According to rev-vdW-DF2//r2SCAN+rVV10, tetrakis(tert-butoxo)hafnium adsorbed on a full inhibitor layer of acetic acid (bound by AcOH + OH* → C2H3O2* + H2O; 3.4 per nm²) on amorphous SiO2 with 4.1 OH per nm² (1.45 nm² cell) (remark: not checked against measurements; one patch of a glass that a learned potential made; the slab has a lower form) has a molecular adsorption energy (negative if bound) of -0.99 eV.